Computed values

trigonal SrGe<sub>2</sub> by hybrid DFT (HSE06) → ΔE<sub>f</sub> -0.51 eV per atom
CaB<sub>6</sub> (Pm-3m) by rVV10 → ΔE<sub>f</sub> -0.43 eV per atom; vs experiment: formation enthalpy -28.6 kcal/mol (298 K)
BaLa<sub>2</sub>In<sub>2</sub>S<sub>7</sub> (Pbam) by r²SCANh → ΔE<sub>f</sub> -1.88 eV per atom
RbAg2SbS4 (P3221) by PBE+D3 → ΔE<sub>f</sub> -0.39 eV per atom